{"compound": "MgGe₂O₅", "space_group": "#63", "system": "temperature: 300, grain: 20, mass of: Ge, mass: 118.7", "method": "Boltzmann equation in r²SCAN, with Ge's mass set to 118.7", "orientation-averaged phonon thermal conductivity at room temperature from the Boltzmann transport equation using r²SCAN and a modified mass for one element [W/mK]": 5.82, "maximum directional κ_L at room temperature from the r2SCAN phonon Boltzmann transport equation with one element's mass modified [W/mK]": 6.08, "r2SCAN BTE phonon thermal conductivity κ_ph in the direction of poorest heat conduction at room temperature, with one element assigned a different mass [W/mK]": 5.44, "r2SCAN-BTE phonon thermal conductivity anisotropy factor (highest/lowest direction) at room temperature after changing the atomic mass of one element": 1.12, "orientationally averaged lattice thermal conductivity κ_l at room temperature with monoisotopic elements and mass substitution on one species (Peierls–Boltzmann equation, r2SCAN) [W/mK]": 5.88, "average phonon linewidth-to-frequency ratio at room temperature from the r2SCAN Boltzmann transport equation with the mass of one element modified [%]": 3.74}